At the PW91 level, KScPb2O6 (Amm2) (remark: doubtful) shows a density of states within about 0.2 eV of the Fermi level of 0.076 states/eV per atom.